Computed values

rock salt GaN (at the equilibrium lattice parameters) was studied in r2SCAN+rVV10 (remark: the same calculation in HSE06 missed its lab check), where its theoretical band gap equals 1.31 eV. Within HSE06 on r2SCAN+rVV10 geometries, antipolar orthorhombic (Pbca) ZrO2 with Lu on 12.5% of the cation sites and compensating vacancies on 3.12% of the O sites (stress-free, one quasi-random Zr28Lu4O62 cell) (remark: not checked against measurements) is found to have a theoretical band gap (counting any defect levels) of 5.31 eV. Within HSE06 on r2SCAN+rVV10 geometries, polar orthorhombic (Pca21) HfO2 with Ce on 6.25% of the cation sites (clamped to the polar phase's (111) plane at +3% biaxial strain, in its own lowest orientation, one quasi-random Hf30Ce2O64 cell) (remark: not checked against measurements) is found to have a theoretical band gap (counting any defect levels) of 3.89 eV. Within HSE06 on r2SCAN+rVV10 geometries, P21/c-phase HfO₂ with an uncompensated oxygen-vacancy concentration of 3.12% of oxygen sites (in-plane lattice fixed to that of the (001)-oriented polar phase under +2% biaxial strain, own lowest-energy orientation, Hf₃₂O₆₂ supercell) (remark: not checked against measurements) is found to have a theoretical band gap (counting any defect levels) of 2.00 eV. aluminum–yttrium co-doped tetragonal ZrO₂ (P42/nmc), on 6.25% and 6.25% of cation sites respectively, with 3.12% of O sites vacant as compensation (zero external stress, random alloy modelled by one Zr₂₈Al₂Y₂O₆₂ SQS) was studied in LDA (remark: not checked against measurements), where its theoretical band gap (counting any defect levels) equals 3.91 eV. antipolar orthorhombic (Pbca) HfO2 with Y on 6.25% of the cation sites and compensating vacancies on 1.56% of the O sites, with the dopants filling adjacent cation planes in turn, normal to the polar phase's b axis (σ = 0, Hf₃₀Y₂O₆₃ supercell) was studied in LDA (remark: not checked against measurements), where its theoretical band gap (counting any defect levels) equals 3.58 eV. perovskite BaTiO3 ((001) film at +2% biaxial strain, space group Amm2) was studied in HSE06 on r2SCAN+rVV10 geometries (remark: not checked against measurements), where its theoretical band gap equals 3.85 eV. layered hexagonal (held flat) GaN with Ca on 8.33% of the cation sites and Ti on 8.33% of the cation sites (stress-free, one quasi-random Ga40Ca4Ti4N48 cell) was studied in r2SCAN (remark: the same calculation in HSE06 missed its lab check), where its theoretical band gap (counting any defect levels) equals 1.78 eV.